[harmonic transition-state theory on optB88-vdW//rev-vdW-DF2] reaction Ni(dmap)2* + H* → Ni(dmap)* + Hdmap* on Al/Ni-terminated NiAl(110), Hdmap: 1-dimethylamino-2-propanol, dmap: 1-dimethylamino-2-propoxide (remark: the same calculation in rev-vdW-DF2 missed its lab check on barriers; a lower path, on which other bonds change too, may exist; only an estimate, as no saddle converged): base-10 logarithm of the per-site forward rate constant in s⁻¹ at 200 °C and unit coverages = 8.5, base-10 logarithm of the per-site forward rate constant in s⁻¹ at 300 °C and unit coverages = 9.4, base-10 logarithm of the per-site forward rate constant in s⁻¹ at 400 °C and unit coverages = 10.1, log10 of the backward rate constant in site⁻¹ s⁻¹ at 300 °C and unit coverages = 5.0
[rev-vdW-DF2] bond scission in MoOBr3* yielding MoOBr2* + Br* on hexagonal MoSi2(10-11) terminated by Si atoms (remark: this method missed its lab check; the surface itself rearranges; no saddle, as the path falls straight to the products; the top lies below the separated reactants or products): energy barrier of the proposed pathway from the adsorbed reactant = -0.07 eV
[ωB97M-V//ωB97X-D3(BJ)] gaseous SiF2(NH3), name: amminedifluorosilicon (remark: not checked against measurements; the ion is at best metastable; a dipole-bound anion wouldn't show in this basis): adiabatic electron affinity (anion is a weakly bound complex of fragments) = -0.17 eV
[HISS + one-dimensional multiphonon theory with HSE06 coupling] monoclinic HfO2 (space group P21/c), La on Hf's site next to a vacancy of O, on the O site with 3 Hf neighbours at a mean 2.08 Å, net spin 0 μB at charge -1 and 1 μB at charge -2 (remark: such values missed their lab check badly, and real capture can be far faster): electron capture cross-section σn at 300 K via direct multiphonon emission, defect charge q = -1 before capture = 1.4e-17 cm²
[r²SCAN] a-InGaZnO (In:Ga:Zn = 4:2:3), O atom (bonded to 2 In and 1 Zn; to 2 In and 2 Zn without the defect; 3.56 Å from the defect) at an O vacancy holding two H (charge +2; as one H on metal and a hydroxyl; the missing O was bonded to 3 In and 1 Zn; nearest metals In at 2.0 Å, Zn at 2.1 Å, In at 2.3 Å, In at 2.7 Å and Ga at 3.1 Å) (remark: not checked against measurements; a learned potential made the glass; without the cell's charged background, about 0.2 eV higher per unit of positive charge; with the core hole its sign may differ): O 1s binding energy shift without final-state effects, relative to the O average in the defect-free film = -0.27 eV, initial-state O 1s core-level binding energy shift relative to the same atom in the defect-free structure = -0.33 eV
[ωB97M-V//ωB97X-D3(BJ)] dipolar dissociation (DD) channel e⁻ + Ga(O2CH)3 → [O2CH]⁻ + [Ga(O2CH)2]⁺ + e⁻ (gas phase) (remark: not checked against measurements): thermodynamic energy threshold E_thr at 0 K = 8.23 eV
[LAK on r2SCAN geometries] amorphous In-Ga mixed oxide with a molar In-to-Ga ratio of 1:5, Ga atom (neighbours O at 1.88, 1.90, 1.97, 1.98 and 2.04 Å; nearest metal Ga at 2.89 Å; 2.86 Å from the defect) at interstitial H (charge 0; as H on metal; nearest metals Ga at 2.2 Å, Ga at 2.9 Å, In at 3.1 Å, Ga at 3.3 Å and Ga at 3.3 Å) (remark: a learned potential made the glass; the structure isn't a minimum in HSE06; this form is never the stable one in HSE06): s-like net spin within the atom's PAW radius = -0.001 electrons, p-orbital spin population in the atom's PAW sphere = -0.001 electrons, local d spin magnetization in the PAW sphere = 0.000 electrons
[transition-state theory on HSE06-D3(BJ)//r2SCAN+rVV10] amorphous Al2O3 surface bearing 7.2 OH groups per nm², MoOCl4 adsorbed, surface cell area 1.11 nm² (remark: not checked against measurements; includes a surface proton's move; one patch of a glass that a learned potential made; the slab has a lower form): activation energy for molecular desorption from the Arrhenius equation at 250 °C = 1.59 eV, common logarithm of k_des in s⁻¹ for the molecularly adsorbed species leaving intact at 150 °C = -1.3, common logarithm of k_des in s⁻¹ for the molecularly adsorbed species leaving intact at 250 °C = 2.4, common logarithm of k_des in s⁻¹ for the molecularly adsorbed species leaving intact at 350 °C = 4.8, common logarithm of k_des in s⁻¹ for the molecularly adsorbed species leaving intact at 450 °C = 6.6
[HSE06 on r2SCAN+rVV10 geometries] monoclinic HfO2 (P21/c) missing 1.56% of its O atoms, with the resulting vacancies uncompensated, in-plane lattice fixed to that of the (001)-oriented polar phase under -2% biaxial strain, own lowest-energy orientation, Hf32O63 supercell (remark: not checked against measurements): relative energy with respect to the ferroelectric Pca2_1 film = -50.7 meV per formula unit
[TASK on r2SCAN geometries] Si3Ge (P-4m2) with B on 12.5% of the Ge sites (1.5×10²¹ cm⁻³), ordered alloy, periodic array of neutral dopants, at the undoped r2SCAN lattice, no spin-orbit coupling (remark: not checked against measurements): E_VBM − EF (pristine host, rigid bands, equal hole concentration) = 0.479 eV, electronic density of states at EF from the undoped band structure, held rigid with the same number of valence band holes = 5.3e+21 per eV per cm³
[HSE06] wurtzite AlN (space group P63mc), C on N's site, charge 0, spin 1/2, about Cs symmetry, nucleus: Al with 3 N at 1.89 Å and 1 C at 1.93 Å, 1.93 Å from the atom with the most spin (remark: the isotropic part lacks core polarization): ²⁷Al isotropic hyperfine coupling constant = -23.0 MHz, ²⁷Al anisotropic hyperfine constant b (A∥ = a + 2b) = 1.00 MHz
[RPBE on rescaled r2SCAN geometries] Al (space group Fm-3m), cleavage along a (111) plane doped with Ta at Al sites, 3.63 Ta atoms/nm² (1 per 4 primitive surface cells), charge-neutral supercell, cleaved between atomic layers 2.30 Å apart (remark: the same calculation in r2SCAN missed its lab check): change in relaxed ideal work of fracture per Ta atom (energy at the new surface minus that in the bulk, negative if embrittling) = 0.45 eV, change in relaxed work of separation ΔW_sep/W_sep,0 relative to the pure crystal = 16.5 %
[PBEsol on r2SCAN geometries] Nb2N (space group P-31m), W diffusing interstitially (remark: not checked against measurements; a lower, disordered structure isn't counted; a lower path may be missing): barrier to migration parallel to the (001) plane = 1.13 eV, upper bound on the 3D migration barrier = 1.29 eV, formation energy of the highest transition state for W migration, referenced to bulk W = 8.82 eV
[PBEsol] hcp Co (space group P63/mmc), Mo on Co's site next to a vacancy of Co, in the lowest form on its migration path (remark: a rival form or path lies close; the same calculation in RPBE missed its lab check): lowest principal value of the force dipole tensor (positive when it dilates the crystal) = -3.6 eV, intermediate principal elastic dipole component (sign convention: positive = expansive) = -1.8 eV, highest principal component of the elastic dipole tensor, P_max (positive for expansion of the host) = 0.7 eV
[dielectric-dependent range-separated hybrid r2SCAN] substrate-free 1L h-BN with one adsorbed Ti atom (remark: the conduction band edge is a weakly bound state; such values missed their lab check): trap depth Ec − Et (+2/+1) = 7.75 eV, trap depth Ec − Et (+1/0) = 4.02 eV
[r2SCAN-D4//ωB97X-D3(BJ)] gas-phase dissociative ionization e⁻ + P(NMe2)3 → P(NMe2)2⁺ + NMe2 + 2 e⁻ (remark: not checked against measurements): thermodynamic energy threshold E_thr at 0 K = 8.13 eV
[r²SCAN] wurtzite GaN containing 50 at.% scandium relative to total cations, (0001)-oriented film at -1% biaxial strain, single Ga24Sc24N48 special quasirandom structure, monodomain (remark: not checked against measurements): e33 = 2.05 C/m2, e31 = -0.59 C/m2, e15 = -0.23 C/m2, effective piezoelectric stress coefficient e31,f of a clamped film = -2.04 C/m2
[transition-state theory on HSE06-D3(BJ)//r2SCAN+rVV10] amorphous Si3N4 surface with 4.3 NH2 nm⁻² and 4.3 NH nm⁻², bis(tert-butylimido)bis(dimethylamido)molybdenum adsorbed, 2.33 nm² surface unit cell, gas-phase pressure of 10 Pa (remark: not checked against measurements; one patch of a glass that a learned potential made; the slab has a lower form): log10 of the equilibrium fractional coverage of the molecular (non-dissociated) precursor state at 250 °C, ignoring its reactions = -4.2
[ωB97M-V/SMD//B3LYP-D4] intermediate in the aqueous cleavage of the Ti-N bond of Ti(OH)3-NHTi(OH)3 (a cluster model of the oxidised surface of a nitride of Ti) by F⁻, 3 further explicit waters, etchant at 1 mol/L, a path on which the metal first binds the new group; at this point: with the bond whole and a new group other than water on the metal: Ti-N WBO (bond to leaving group) = 0.44, IAO net charge q(Ti) of the central atom = 1.40 e, partial charge on the leaving nitrogen from intrinsic atomic orbital analysis = -0.96 e, Ti-F WBO (newly formed bond) = 0.54
[DD-RSH-CAM] orthorhombic Ta3N5, Ru_Ta, 8f position, CN = 6 (N), average neighbour distance 2.09 Å: shortest Ru–N bond length, q = -2 = 2.05 Å, ruthenium displacement from the lattice site in the -2 charge state = 0.11 Å
[PBEsol] Ag (space group Fm-3m), adsorbed Cl* on the (111) facet, unreconstructed vicinal (557), step type: A (close-packed, square microfacet), terrace width: 14.1 Å, coverage: 1 Cl/8.6 Å of step (remark: not checked against measurements): step-edge binding energy Eb (most favourable terrace site to most favourable step site, positive for attraction to the step) = 0.16 eV, change in step line energy upon Cl segregation from the terrace to the step edge = -19 meV/Å, base-10 logarithm of the occupation of the most favourable step site relative to the most favourable terrace site (dilute Boltzmann approximation, 25 °C) = 2.7, base-10 logarithm of the occupation of the most favourable step site relative to the most favourable terrace site (dilute Boltzmann approximation, 200 °C) = 1.7, base-10 logarithm of the occupation of the most favourable step site relative to the most favourable terrace site (dilute Boltzmann approximation, 400 °C) = 1.2
[r²SCAN] B at the coincidence interface of Ru(0001) with Ti-terminated TiN(111), most stable site, one solute atom per 1.01 nm², matched at 16:13 surface cells, rotated by 13.9°, TiN strained by 0.3% and 0.3% (remark: an idealized interface, with no sites tried inside the TiN): nearest Ru neighbour distance from the B solute = 1.94 Å, nearest Ti neighbour distance from the B solute = 2.11 Å, B solute charge from Bader analysis = -0.65 e, magnetic moment of the B solute (Hirshfeld) = 0.00 Bohr magnetons, V_Voronoi of the B solute = 9.1 Å^3
[LAK ΔSCF on r2SCAN geometries] a-InGaZnO (In:Ga:Zn = 1:1:2), Ga atom (neighbours O at 1.81, 1.82, 1.85 and 1.89 Å; nearest metal Zn at 2.84 Å), defect-free, melt-quenched sample 2 (remark: not checked against measurements; a learned potential made the glass): Ga 2p BE shift vs. mean Ga BE of the defect-free film = 0.10 eV
[optB88-vdW//rev-vdW-DF2] cyclo[CCCCHCHCH] adsorbate on tetragonal WSi2(112) with Si termination (remark: the same calculation in rev-vdW-DF2 missed its lab check): formation energy referenced to gas-phase CH4 and H2 = 6.57 eV
[RPBE] Ta adatom on D0_22 Al3Ta(001) (Al-terminated), unreconstructed surface, lowest-energy termination (remark: the same calculation in r2SCAN missed its lab check on pure metals' adatoms; its lowest form is Ta on Al's site plus Al adatom; uses lower magnetic states in which it wasn't relaxed; this ideal face wouldn't be stable in equilibrium): migration energy = 2.83 eV, total activation energy of diffusion (E_form + E_mig), stoichiometric crystal at 300 °C = 3.71 eV, saddle-point energy relative to the unreconstructed defect = 1.00 eV
[r²SCAN] Al-terminated C15 Al2La(100) with a flat, clean surface, (1×1) slab: Δd12/d12 = -40.9 %
[RPBE//rev-vdW-DF2] cementite-type Co3C (remark: not checked against measurements): ΔfH at T = 298 K within the harmonic approximation = 0.141 eV atom⁻¹
[r²SCAN] chlorine incorporated in place of oxygen in an amorphous In-Ga-O network (In-to-Ga ratio of 3 to 1), O site with d(O–Ga) = 1.97 Å and d(O–In) = 2.12, 2.19, 2.32 Å in the defect-free cell (remark: a learned potential made the glass; not checked against measurements; one site in one model): reaction energy for filling the oxygen vacancy with ½Cl2 (charge state +2 → +1, Fermi level at the CBM, negative if favorable) = -0.59 eV
[PBEsol] RuAl (CsCl prototype), Σ5 (310)[001] symmetric tilt GB, Mn on Al site, A = 0.84 nm² per solute (remark: not checked against measurements): segregation energy at the most stable site, relative to a substitutional site in bulk RuAl (negative = favorable segregation) = 0.06 eV
[ωB97M-V//ωB97X-D3(BJ)] gaseous TeOF, name: fluorooxotellurium: EA (adiabatic) = 1.98 eV
[B2GP-PLYP-D3(BJ)//ωB97X-D3(BJ)] gaseous NiH(acac)⁺, doublet, cation of: (acetylacetonato)hydridonickel (remark: spin-contaminated): quartet–doublet electronic energy gap (EQ − ED) = 0.05 eV
[PBE0-D3(BJ)//ωB97X-D3(BJ)] gas-phase ion-pair formation e⁻ + InEt2Cl → InEt2⁺ + Cl⁻ + e⁻ (remark: not checked against measurements): thermodynamic energy threshold E_thr at 0 K = 6.43 eV